First-principles data

- melt-quenched amorphous InGaZnO₄ (quench rate 270 K/ps), O atom (bonded to 2 In, 1 Ga and 1 Zn at 1.99 to 2.20 Å), defect-free, melt-quenched sample 8: HSE06 on r²SCAN geometries (remark: such values missed their lab check; a learned potential made the glass) nuclear quadrupole coupling constant C_Q of ¹⁷O -2.69 MHz